Simulation summary

## NiSn<sub>3</sub>(10-10) slab [P6<sub>3</sub>/m], 12.2 Å slab
r2SCAN meta-GGA results
average nearest-neighbour interatomic distance: 2.680 Å
slab thickness between the outermost nuclei: 11.12 Å
minimum nearest-neighbour distance: 2.583 Å

## TiSn2Pt2Se10 [C2/m]
rVV10 results
calculated VBM–CBM gap: 0.00 eV

## Bi<sub>2</sub>Sb<sub>4</sub>Se<sub>4</sub>Te<sub>5</sub> [P1], P<sub>Sb</sub> center (site 3 of 4), site fraction 1/8
r2SCANh results
calculated widest DOS gap near the Fermi level E<sub>F</sub>: 0.618 eV
calculated energy of the lowest unoccupied state relative to the highest occupied state: 0.618 eV

## SrCuCo2F8 [Cmmm], (010) surface, 7.2 Å film
HSE06 hybrid DFT results
magnetization M: 0.58 μ_B/atom

## Fe<sub>2</sub>Pt<sub>5</sub>Ni<sub>5</sub> [C2/m], V<sub>Pt</sub><sup>0</sup> center (next to 8 Ni and 4 Pt), periodic cell with 36 atoms
GGA-PBEsol results
density of states within about 0.4 eV of the Fermi energy: 1.222 states/eV per atom
spin polarization ratio near the Fermi energy: -34.11 %
total magnetic moment per cell: 31.78 μ_B
largest local spin magnetic moment μ<sub>spin</sub>: 2.969 μ_B

## Mn<sub>3</sub>FeCoPd<sub>2</sub>Ni [C2/m]
HSE06 hybrid DFT results
remark: doubtful: it includes the strain energy of another functional's geometry
mixing enthalpy with respect to I4/mmm Fe<sub>4</sub>CoPd<sub>2</sub>Ni and I4/mmm Mn<sub>4</sub>CoPd<sub>2</sub>Ni: -36.48 meV/atom

## Cs<sub>2</sub>GeF<sub>2</sub>Br<sub>2</sub>Cl<sub>2</sub> [Fmmm]
rMS-RPBEl results
remark: doubtful: it includes the strain energy of another functional's geometry
formation enthalpy: -1.68 eV atom⁻¹

## TiTa<sub>4</sub>Mo<sub>5</sub>(110) slab [P4/mmm], 9.0 Å slab
PET-OMat-S (machine-learned potential) results
γ<sub>surf</sub>: 2.45 J/m²

## MoFe<sub>2</sub>Pt<sub>3</sub>(110) slab [P4/mmm], 7.6 Å slab
PET-OMat-S (machine-learned potential) results
γ<sub>surf</sub>: 2.30 J/m²

## TiMo [Pm-3m]
GGA-PBEsol results
density of states within about 0.4 eV of the Fermi energy: 1.474 states/eV per atom
ΔH<sub>mix</sub> from the Im-3m end members Mo and Ti: -100.2 meV/atom

## Y<sub>6</sub>ZnSe<sub>5</sub>(010) slab [C2/m], 18.2 Å slab
r2SCAN meta-GGA results
density of states within about 0.2 eV of the Fermi energy: 0.364 states/eV per atom

## YbPb [P4/mmm], neutral Yb vacancy, 32-atom cell, Pb-rich
r2SCAN meta-GGA results
remark: doubtful
E<sub>form</sub>: 0.16 eV